TaTiAl2 [P4/mmm], 1 + 1 superlattice | PBEsol | single-crystal elastic constant C33: 208.7 GPa | single-crystal elastic constant C44: 121.6 GPa | Drude ħω_p (rms average over x, y and z): 5.156 eV | bare in-plane plasma frequency ω_p,ab: 5.078 eV | unscreened plasma frequency along c: 5.308 eV | direction-averaged ρλ: 9.970 10⁻¹⁶ Ω m²